Simulation summary

We ran PBEsol on InAu2La3Mg3 (P-62m, no. 189) (remark: without LO-TO splitting) and found that its highest-frequency Γ mode without LO–TO splitting is 255 cm-1.

We ran PET-OMat-S (machine-learned potential) on AuCrTe2 (R-3m) (remark: without LO-TO splitting) and found that its highest-frequency Γ mode without LO–TO splitting is 240 cm-1.